First-principles data

MgCuP in F-43m, (110) surface, 4.1 Å film
functional: HSE06
electron affinity (EA): 2.75 eV

Mo2Se3Te, sheet
functional: vdW-DF2
remark: doubtful
electron affinity (EA): 4.38 eV

BaCdBiF, (100) slab, ~9 Å thick, indexed on the ordered crystal's axes, outermost Bi replaced by Sb
functional: HISS
electron affinity (EA): 2.01 eV

CuMoO4 (110) in Cmcm, No. 63, thickness t = 14.4 Å
functional: HISS
electron affinity (EA): 3.33 eV